Computed values

Mg4SeO3 (Pm-3m) by vdW-DF2 -> mean electron mass 0.26 electron masses
CuKO (I4/mmm) by PBEsol -> computed widest gap near the Fermi level 1.221 eV, computed gap between filled and empty levels 1.221 eV
Ga3PtSc2YGe2 (Amm2), (010) surface plane, 5.9 Å film by PBEsol -> surface energy 1.20 J/m²
Pd9VNb2 (P4/mmm) by r2SCAN -> largest spin moment on one atom 2.364 μB
InIr2Sc (Fm-3m), neutral scandium antisite on the indium site (ScIn), 32-atom cell, from the pure elements by vdW-DF3-opt2 -> defect formation energy -1.71 eV
Mo7W5 (P2/m), lead atom occupying a molybdenum lattice site (PbMo) (site 4 of 4), 1 in 14 by PBEsol -> substitution energy 2.89 eV
Ca2C2At (C2/c), (010) surface plane, 8.5 Å film by r2SCAN -> surface energy 0.66 J/m²
W5Ti3 (C2/m), neutral tungsten-site vacancy (VW) (next to 2 Ti and 6 W), 24-atom cell by optB86b-vdW -> density of states within about 0.4 eV of the Fermi level 1.059 states/eV per atom
ZnLiNaO2 (C2/m), (100) surface plane, 21.1 Å film by HISS -> computed smallest direct gap 4.197 eV
AlGa2Ta, thin film exposing the (100) face, about 11 Å thick ({110} on the underlying tetragonal axes), with Cd for the outermost Al by HISS -> computed band gap 0.00 eV
VZr4CN4 (Cm) by PBEsol+DMFT -> largest lasting moment of a d shell in the paramagnet 0.393 μB, largest instantaneous moment of a d shell 1.841 μB
Ba2SnPbRh2Ge4 (Amm2) by LDA (VWN) -> computed band gap 0.00 eV
L12 TiIr3 (Pm-3m), (111) surface, 8.9 Å film by HSE06 (remark: doubtful: it includes the strain energy of another functional's geometry) -> surface energy 2.90 J/m²
Zn5AuCa6 (Cmmm) by PBEsol -> volume 23.4 Å³ per atom
CV2 (P-3m1), selenium atom occupying a carbon lattice site (Se_C), 1 in 9 by r2SCAN -> substitution energy 3.76 eV
Cs2N3Br (P4/mbm), neutral Cs vacancy, 24-atom cell by r2SCAN -> net spin moment of the cell 1 μB, largest spin moment on one atom 0.066 μB
Cd2MgSe3 (P1), bismuth atom occupying a selenium lattice site (BiSe) (site 1 of 6), 1 in 12 by PBEsol -> substitution energy 2.98 eV
VNiNa2F7 (Imma), neutral fluorine-site vacancy (v_F) (next to 1 V), 44-atom cell, from the pure elements by r2SCAN (remark: not the ground state) -> defect formation energy 5.33 eV
IrMnHf2 (Fm-3m), copper atom occupying an iridium lattice site (CuIr), 1 in 8 by PBEsol -> density of states within about 0.4 eV of the Fermi level 0.425 states/eV per atom
Sn2Pb3SeTe4 (I4/mmm), (100) surface plane, 8.9 Å film by MACE-MPA-0 (machine-learned potential) -> surface energy 0.17 J/m²
Al3AsSb2 (P63mc), (10-10) surface plane, 7.3 Å film by r2SCAN -> surface energy 0.57 J/m²
NaTaO3 (R3c) by GW (G0W0@r2SCAN) -> computed band gap 4.53 eV [lab value: NaTaO3 (perovskite): band gap 4.0 eV (undoped photocatalyst)]
monoclinic Nb6C5 (C2/m), Bi substituting for Nb (site 2 of 2), 1 in 18 by r2SCAN -> substitution energy 7.01 eV
Al4GaPAs4 (Imm2), (100) surface plane, 6.0 Å film by PBEsol -> computed smallest direct gap 0.571 eV
SnPdAg2F8 (P-1), (110) surface plane, 11.2 Å film by PBEsol -> ionization potential 6.57 eV
Sn3S4Se2, phosphorus atom occupying a selenium lattice site (PSe) in a sheet, 25% P by r2SCAN (remark: doubtful) -> work function 6.49 eV
Y2TeS (P63/mmc), (11-20) surface, 8.0 Å film by HSE06 -> work function 2.93 eV
PbMg2F6 (P-31m) by SevenNet-0+D3(BJ) (machine-learned potential) -> shear modulus (Hill average) 27.22 GPa, Young's modulus (Hill average) 70.50 GPa, elastic constant C11 100.4 GPa, elastic constant C12 41.66 GPa, elastic constant C13 42.13 GPa, elastic constant C33 70.70 GPa
magnesium tetraboride (MgB4) (Pnma) by GW (G0W0@r2SCAN) -> computed widest gap near the Fermi level 0.738 eV, computed gap between filled and empty levels 0.738 eV
Fe2Ge3 (P-4c2), neutral interstitial carbon (C_i), 40-atom cell, Ge-rich by SevenNet-l3i5 (machine-learned potential) -> defect formation energy 2.46 eV
cubic rubidium cadmium trifluoride by HSE06 -> computed widest gap near the Fermi level 5.206 eV, computed gap between filled and empty levels 5.206 eV
ordered Ba0.5Ca0.5S (P63/mmc), (11-20) surface plane, 8.3 Å film by PBEsol -> electron affinity 1.76 eV